Simulation summary

DFT-r2SCAN gives Ni3Ta7O20 [P-1, triclinic] (remark: the magnetic order is undecided) a net moment of 0.07 μB/atom.
r2SCAN+U predicts that a (001)-oriented CaMg30CrO32 surface [P4/mmm, tetragonal] has an adsorption energy of H2O on a metal or metalloid ion of -0.66 eV, an adsorption energy of NH3 on a metal or metalloid ion of -0.61 eV and an adsorption energy of H2O on a metal or metalloid ion less that of NH3 of -0.06 eV.
DFT-r2SCAN predicts that Ti11Ta7Sn9C12 [P31m, trigonal] has a bulk modulus of 157 GPa.
DFT-r2SCAN gives the (111) surface of Ag2Mg3Cd2I12 [P2/m] a surface energy of 0.11 J/m2.
DFT-r2SCAN predicts that RhCdSn [Fddd, orthorhombic] has a bulk modulus of 107 GPa.
DFT-HSE06 predicts that Sr4Ga6O13 [I-43m] has an energy of formation of -2.33 eV/atom.
DFT-r2SCAN gives the (210) surface of Ti5N4 [P-1] a work function of 2.95 eV.
DFT-r2SCAN gives CsAgZrSeS2 [P2_1/m, monoclinic] a shear modulus of 19 GPa and a Young's modulus of 49 GPa.
DFT-r2SCAN gives a (101)-oriented TiNbAl2 surface [I4/mmm, tetragonal] a surface energy of 2.25 J/m2.
DFT-HSE06 gives CaTh2N3F [R-3m, rhombohedral] a calculated band gap of 2.24 eV.
DFT-r2SCAN predicts that a (010)-oriented K2BeS2 surface [Ibam, orthorhombic] has an ionization energy of 3.37 eV.
DFT-r2SCAN predicts that a (0001)-oriented BiIrMo3O12 surface [R-3, rhombohedral] (on: cation) has an adsorption energy of H2O on a metal or metalloid ion of -0.92 eV, an adsorption energy of NH3 on a metal or metalloid ion of -0.90 eV and an adsorption energy of H2O on a metal or metalloid ion less that of NH3 of -0.02 eV.
DFT-r2SCAN predicts that Mn3ZnB4 [Pmmm, orthorhombic] has a net moment of 0.00 μB/atom.
r2SCAN+U predicts that Bi2NiO6 [P4_2/mnm, tetragonal] has a largest atomic moment of 1.69 μB, a magnetisation of 0.00 T and a lead of parallel spins over the best other order of -12 meV per magnetic atom.
GW (G0W0 from r2SCAN) gives Ag2CuPO4 [P1] (start: r²SCAN) a calculated band gap of 1.54 eV.
DFT-r2SCAN predicts that LaCu11Ga [C2/m, monoclinic] (remark: −0.69 eV on another face) has an adsorption energy of H by r2SCAN of -0.34 eV.
DFT-HSE06 gives La3AsTe3 [P213] a calculated band gap of 1.29 eV.
DFT-HSE06 predicts that La4Si3O12 [I-43d, cubic] has a calculated band gap of 6.41 eV.
DFT-r2SCAN predicts that Rb2Zr4O3N3 [P3m1, trigonal] has a calculated band gap of 0.00 eV.
DFT-HSE06 gives Zn8AuSb16F63 [Cm, monoclinic] a calculated band gap with spin-orbit coupling of 2.99 eV.
DFT-r2SCAN predicts that Ni8PdPt3Ir4O32 [Pmmm] has a largest atomic moment of 1.46 μB, a magnetisation of 0.01 T, a size of the spin polarisation at Fermi level of 16 % and a lead of parallel spins over the best other order of -16 meV per magnetic atom.
DFT-r2SCAN gives HfGe4O10 [Pbcn] a static permittivity that screens a point charge of 14.9.
DFT-r2SCAN gives a (111)-oriented Mg4Be6O(PO4)6 surface [P23, cubic] a surface energy of 0.88 J/m2.
DFT-r2SCAN predicts that Ir3Ga3Ge4 [Im-3m] has a net moment of 0.00 μB/atom.